Calculated properties

We ran DFT-PBE on monoclinic KSmPdO3 in C2/m, monoclinic and found that its formation energy is -1.95 eV per atom.